Q: What does HSE06 give for MnGaO3 (space group P-1, triclinic)?
A: The theoretical minimum direct band gap is 3.60 eV.

Q: What does HSE06 give for AgGa5S8 (space group P-42m)?
A: The theoretical minimum direct band gap is 2.60 eV and the theoretical E_gap with SO coupling is 2.34 eV.

Task: estimate the HSE06 result for Cs2(N3)Br (space group I4/mmm, tetragonal).
Answer: theoretical minimum direct band gap 5.35 eV

Task: estimate the HSE06 result for CsLu2CuTeSe3 (space group Cmcm).
Answer: theoretical minimum direct band gap 2.27 eV and theoretical E_gap with SO coupling 1.83 eV

Task: estimate the r2SCAN result for ThTi2O6 (space group C2/c, monoclinic).
Answer: theoretical minimum direct band gap 3.79 eV

Task: estimate the HSE06 result for Rb2KMg2F7 (space group I4/mmm).
Answer: theoretical minimum direct band gap 9.15 eV

Task: estimate the r2SCANh result for ScAl2N3 (space group P-3m1).
Answer: theoretical minimum direct band gap 3.31 eV, volumetric mass density 4.22 g/cm3 and E_hull (compound itself excluded from the hull) 207 meV atom⁻¹

Task: estimate the HSE06 result for KBaZnAlTe4 (space group I222, orthorhombic).
Answer: theoretical minimum direct band gap 2.70 eV